With r2SCAN, we obtain for a (001)-oriented surface of SrRu₂O₄ [P2₁/m] a work function of 4.7 eV.

With r²SCAN+rVV10, we obtain for a (112)-oriented surface of Ba₂Bi [I4/mmm] a work function of 2.5 eV.

With r2SCAN, we obtain for the (01-15) surface of Ti2Mo4CoAl [R-3m] a work function of 4.3 eV.

With r2SCAN, we obtain for a (211)-oriented surface of Dy₃Rh₄Ge₁₃ [Pm3̄n] a work function of 4.3 eV.